Computed values

alpha-AgF₂ [Pbca], 2D sheet, 4 ML by r²SCAN+D3(BJ) => cleavage energy E_cl 0.7 J/m2